Computed values

We ran HSE06 on a (010)-oriented surface of monoclinic NbTa<sub>2</sub>Sc<sub>3</sub>C<sub>6</sub> in C2/m (d<sub>slab</sub> = 9.5 Å) and found that its electron work function is 3.60 eV.

We ran DD-RSH-CAM on Ba at the Mg position (BaMg) in orthorhombic Mg<sub>2</sub>C<sub>3</sub> in Pnnm (site fraction 1/12) and found that its calculated largest spacing between adjacent energy levels near the Fermi level is 2.546 eV and its calculated HOMO-LUMO gap is 2.546 eV.

When trigonal Ta<sub>2</sub>SrBa<sub>3</sub>O<sub>9</sub> in P-3m1 is calculated with PBEsol, the G<sub>H</sub> is 50.93 GPa, the VRH Young's modulus is 130.7 GPa, the elastic modulus C<sub>11</sub> is 209.1 GPa, the elastic modulus C<sub>12</sub> is 75.48 GPa, the elastic modulus C<sub>13</sub> is 72.99 GPa and the elastic modulus C<sub>33</sub> is 102.1 GPa.

When Ga at the Au position (GaAu) in monoclinic AuZrGe<sub>2</sub> in C2/m (site fraction 1/8) is calculated with HSE06, the N(E) within ~0.4 eV of E<sub>F</sub> is 0.323 states/eV per atom.

We ran PBEsol+DMFT on tetragonal NiZrSi in P4/nmm and found that its calculated band gap E<sub>g</sub> is 0.00 eV.

We ran HSE06 on monoclinic HgCu<sub>2</sub>SiSe<sub>2</sub>Te<sub>2</sub> in C2 and found that its calculated largest spacing between adjacent energy levels near the Fermi level is 0.863 eV and its calculated HOMO-LUMO gap is 0.863 eV.

We ran r2SCAN+rVV10 on Ge at the Ag position (GeAg) (site 2 of 2) in orthorhombic Ag<sub>3</sub>PSe<sub>4</sub> in Pmn2<sub>1</sub> (site fraction 1/12) and found that its ΔE<sub>sub</sub> is 1.10 eV.

When the (001) surface of V2MoO6 in P42/mnm (4.1 Å film) is calculated with HSEsol, the N(E) within ~0.2 eV of E<sub>F</sub> is 0.310 states/eV per atom.

When a (110)-oriented surface of cubic Rh<sub>2</sub>ZrSc in Fm-3m (d<sub>slab</sub> = 11.4 Å) is calculated with HSEsol, the N(E) within ~0.2 eV of E<sub>F</sub> is 0.382 states/eV per atom.

When a (110)-oriented surface of tetragonal Y<sub>2</sub>MgCa in P4/mmm (d<sub>slab</sub> = 5.3 Å) is calculated with r2SCAN, the N(E) within ~0.2 eV of E<sub>F</sub> is 1.082 states/eV per atom.

When Se at the S position (SeS) (next to 1 As and 3 Bi) in orthorhombic Bi<sub>3</sub>AsS<sub>6</sub> in Cmc2<sub>1</sub> (site fraction 1/24) is calculated with r2SCAN0, the calculated largest spacing between adjacent energy levels near the Fermi level is 2.817 eV and the calculated HOMO-LUMO gap is 2.817 eV.

When rhombohedral RhNiF<sub>6</sub> in R-3 is calculated with HSE12s, the calculated band gap E<sub>g</sub> is 2.77 eV.

We ran OFR2 on a neutral native Se interstitial (Se<sub>i</sub>) in monoclinic Pd<sub>3</sub>PtSe<sub>8</sub> in C2/m (36-atom supercell) and found that its N(E) within ~0.4 eV of E<sub>F</sub> is 0.397 states/eV per atom.

We ran r2SCAN on the (010) surface of VCr2 in Cmcm (12.2 Å film) and found that its N(E) within ~0.2 eV of E<sub>F</sub> is 0.755 states/eV per atom.

When Rh at the Co position (RhCo) in cubic Co<sub>2</sub>La in Fd-3m (Rh doping level: 6.25%) is calculated with WC, the N(E) within ~0.4 eV of E<sub>F</sub> is 1.291 states/eV per atom, the spin polarization near E<sub>F</sub> is -39.92 %, the total magnetic moment per cell is 6.357 μB and the maximum local spin moment is 0.536 μB.

When a (11-20)-oriented surface of trigonal ordered Cs<sub>0.5</sub>Rb<sub>0.5</sub>CdP in P-3m1 (d<sub>slab</sub> = 8.8 Å) is calculated with HSE06, the mean distance to the closest neighbouring atom is 2.795 Å, the film thickness measured between the outermost atomic centers is 7.945 Å and the minimum nearest-neighbour distance is 2.391 Å.